Q: What does RPBE give for diffusion of the interstitial O along the Σ5 (210)[001] symmetric tilt grain boundary in CsCl-type NiAl (remark: not checked against measurements)?
A: The E_seg relative to the same defect in bulk NiAl (negative = bound) is -2.01 eV.